Calculated properties

With r2SCAN+rVV10, we obtain for Fr2RbAmCl6 [Fm-3m] a mean Bader charge (Fr) of 0.91 e, a mean Bader charge (Rb) of 0.84 e, a mean Bader charge (Am) of 2.00 e and a mean Bader charge (Cl) of -0.78 e.

Calculations on Zr₅TaRu₆ [Immm] with r2SCAN yield a mean Bader charge (Zr) of 1.55 e, a mean Bader charge (Ta) of 1.13 e and a mean Bader charge (Ru) of -1.48 e.